{"compound": "orthorhombic HfPd8Al2", "space_group": "Immm", "system": "neutral vacancy on the palladium sublattice (V_{Pd}) (next to 2 Al, 2 Hf and 8 Pd), 33-atom cell, μi = μi(pure element)", "method": "r2SCAN", "formation energy E_f [eV]": 1.40}
{"compound": "monoclinic YScHf2P4", "space_group": "P2/m", "system": "antimony at the phosphorus position (Sb_{P}) (next to 3 Hf, 1 Sc and 2 Y), 1 out of 16", "method": "r2SCAN+SOC", "N(E) within ~0.4 eV of EF [states/eV per atom]": 0.328}